{"compound": "the reaction Mo(C6H6)(CO)* → Mo(C6H6)* + CO* on Mo(110) precovered with 8.0 O per nm²", "system": "1.12 nm² cell", "method": "harmonic transition-state theory on optB88-vdW//rev-vdW-DF2", "remark": "the same calculation in rev-vdW-DF2 missed its lab check on clean surfaces' barriers; the barrier may be too high, as the path starts above the reactants' lowest state; the layer rearranges into a higher form than its reference, and a lower one may exist", "log10 of the reverse rate constant in s⁻¹ at 300 °C, per site at unit coverages": 6.5}
{"compound": "the reaction SiCl3N(CH3)2* → SiCl2N(CH3)2* + Cl* on Si-terminated hexagonal MoSi2(10-11)", "method": "harmonic transition-state theory on RPBE//rev-vdW-DF2", "remark": "the saddle is mainly another motion than the bond's breaking", "log10 of the reverse rate constant in s⁻¹ at 300 °C, per site at unit coverages": -1.3, "log10 of the reactive sticking coefficient at 300 °C": -20.5}
{"compound": "reaction Si2H6* → 2 SiH3* on Si-terminated C54-TiSi2(111) precovered with 3.7 N(CH3)2 per nm²", "system": "1.36 nm² cell", "method": "harmonic transition-state theory on optB88-vdW//rev-vdW-DF2", "remark": "the same calculation in rev-vdW-DF2 missed its lab check on clean surfaces' barriers; the layer rearranges into a higher form than its reference, and a lower one may exist", "log10 of the reverse rate constant in s⁻¹ at 300 °C, per site at unit coverages": 6.2, "decadic logarithm of the reactive sticking coefficient at 300 °C in the absence of blocking by the layer": -8.5}
{"compound": "dissociation of adsorbed CH₂CH₂I into adsorbed C₂H₄ and I on Ru(0001)", "method": "harmonic transition-state theory on optB88-vdW//rev-vdW-DF2", "remark": "the same calculation in rev-vdW-DF2 missed its lab check on barriers; no saddle, as the path falls straight to the products; a reactant or product has no intact minimum", "log10 of the reverse rate constant in s⁻¹ at 300 °C, per site at unit coverages": -3.8}